First-principles data

We ran binary-encounter-Bethe (BEB) theory on Hartree-Fock orbitals with an ωB97M-V threshold on gaseous In(NMe2)3 (name: tris(dimethylamido)indium) (remark: not checked against measurements) and found that its total electron-impact ionization cross section at 8 eV is 0.187 Å², its total electron-impact ionization cross section at 10 eV is 1.13 Å², its total electron-impact ionization cross section at 12 eV is 2.25 Å², its total electron-impact ionization cross section at 15 eV is 4.48 Å², its total electron-impact ionization cross section at 20 eV is 10.0 Å² and its total electron-impact ionization cross section at 30 eV is 18.5 Å².

We ran r2SCAN ΔSCF on r2SCAN+rVV10 geometries on a C atom (in C4H10Ga; bonded to 2 H, C and Ga; one of 2 alike) of reacted GaEt3 (split into C4H10Ga (on Co) and C2H5 (on Co)) on bare Co(0001) (coverage 1.19 per nm²) (remark: not checked against measurements; other products may be lower) and found that its core-level C 1s binding-energy shift (relative to C bonded to 2 H, C and Ga in gaseous GaEt3, after adding the adsorbate-free surface's work function) is -1.30 eV, its initial-state part of the C 1s shift (relative to C bonded to 2 H, C and Ga in gaseous GaEt3, after adding the adsorbate-free surface's work function) is 1.05 eV and its final-state (screening) part of the C 1s shift (relative to C bonded to 2 H, C and Ga in gaseous GaEt3, after adding the adsorbate-free surface's work function) is -2.35 eV.

We ran harmonic transition-state theory on optB88-vdW//rev-vdW-DF2 on Br atom transfer from adsorbed SiBrCH3 to the Si-terminated C54-TiSi2(111) surface, leaving SiCH3* (remark: the same calculation in rev-vdW-DF2 missed its lab check on barriers) and found that its log10 of the forward rate constant in s⁻¹ (200 °C) is 9.0, its log10 of the forward rate constant in s⁻¹ (300 °C) is 9.7, its log10 of the forward rate constant in s⁻¹ (400 °C) is 10.2 and its log10 of the backward rate constant in s⁻¹ (300 °C, per site at unit coverages) is 10.0.

We ran DFT (PBEsol) on polar orthorhombic (Pca21) Hf$_{0.5}$Zr$_{0.5}$O$_2$ with Ca on 6.25% of the cation sites and compensating vacancies on 3.12% of the O sites ((111) film at -2% biaxial strain, one quasi-random Hf15Zr15Ca2O62 cell) (remark: not checked against measurements) and found that its mean static permittivity (at fixed strain) is 23.9, its static permittivity normal to the film (at fixed strain) is 25.8, its mean optical permittivity is 5.18, its static permittivity along the long axis a (at fixed strain) is 20.4, its static permittivity along b (at fixed strain) is 23.6 and its static permittivity along the polar axis c (at fixed strain) is 27.6.

When tetragonal (P42/nmc) HfO2 (clamped to the polar phase's (101) plane at +1% biaxial strain, in its own lowest orientation) is calculated with r2SCAN+rVV10, the mean Born effective charge of Hf is 5.26 e and the mean Born effective charge of O is -2.63 e.

When the electron-impact fragmentation of CoClBr gas into the cation CoCl⁺ and the atomic anion Br⁻ is calculated with r2SCAN-D4//ωB97X-D3(BJ) (remark: not checked against measurements), the thermochemical threshold energy at 0 K is 9.17 eV.

When the gas-phase dissociation TiMeF2⁻ → TiF2 + CH3⁻ is calculated with ωB97M-V//ωB97X-D3(BJ) (remark: not checked against measurements; a ground state's spin is unsure), the dissociation energy at 0 K is 3.57 eV.

When a substitutional chlorine atom in cubic diamond (carbon) is calculated with DD-RSH-CAM, the transition level above valence band (+2/+1) is 1.62 eV, the transition level below conduction band (+2/+1) is 3.94 eV, the transition level above valence band (+1/0) is 2.74 eV, the transition level below conduction band (+1/0) is 2.82 eV, the transition level above valence band (0/-1) is 4.01 eV and the transition level below conduction band (0/-1) is 1.55 eV.